Simulation summary

monoclinic TiNb2WC2 (space group Pm, #6), N incorporated on the C sublattice (NC) (next to 5 Nb and 1 Ti), 1 in 8; r2SCAN+D3(BJ); density of states within about 0.4 eV of the Fermi level: 0.417 states/eV per atom
tetragonal CaPtN (space group P42/mmc, #131), neutral interstitial N (N_i), 24-atom cell; OFR2; density of states within about 0.4 eV of the Fermi level: 0.331 states/eV per atom
orthorhombic La2NiSb(010) (space group Pnma, #62), 11.2 Å film; r2SCAN; work function: 3.10 eV
BeZnSe2 (space group P-4m2), neutral Zn vacancy, 32-atom cell; r2SCAN+D3(BJ) (remark: doubtful: the moment doesn't fit the electron count, so bands are partly filled on this k-mesh); net spin moment of the cell: 1.556 μB; largest spin moment on one atom: 0.176 μB
monoclinic Ba6Ni2S3O5 (space group C2, #5); HSE06; largest spin moment on one atom: 1.420 μB
MgMoO4 (space group C2/c); PET-MAD-S 1.6+D3(BJ) (machine-learned potential); lowest optical phonon at the zone centre (negative if imaginary): 112.0 cm⁻¹
tetragonal Ti2TaRh3 (space group P4/mmm, #123); BEEF-vdW; density of states within about 0.2 eV of the Fermi level: 1.036 states/eV per atom
TaRh2 (space group I41/amd), (001) surface, 17.9 Å film; PET-OMat-S (machine-learned potential); surface energy: 2.64 J/m2
RuRhPt2Al4 (space group P4mm), neutral Pt vacancy (next to 8 Al, 5 Pt and 1 Ru), 32-atom cell, from the pure elements; MACE-MPA-0 (machine-learned potential); defect formation energy: 1.59 eV
orthorhombic TaNb15 (space group Cmmm, #65), neutral Nb vacancy (VNb) (site 3 of 7), 32-atom cell, Nb-rich; PBEsol; defect formation energy: 3.01 eV
SrMg2P2 (space group P-3m1), (11-20) surface, 6.4 Å film; HSE06; calculated band gap: 1.58 eV
Cd3PCl3 (space group Pm), Zn substituting for Cd (site 2 of 3), 1 in 12; r2SCAN; substitution energy: -0.12 eV
hexagonal Mg2TaAlB8 (space group P6/mmm, #191); v2-sregTM; density of states within about 0.4 eV of the Fermi level: 0.155 states/eV per atom
hexagonal MgSc4C2S (space group P-6m2, #187); HSE06; calculated band gap: 0.00 eV
FeRh2S4 (space group I41/amd); LDA; density of states within about 0.4 eV of the Fermi level: 0.565 states/eV per atom
rhombohedral Na3InCl6 (space group R3, #146), Pb incorporated on the Na sublattice (PbNa) (site 3 of 3), 1 in 9; SCAN (remark: doubtful: it includes the strain energy of another functional's geometry); substitution energy: 3.05 eV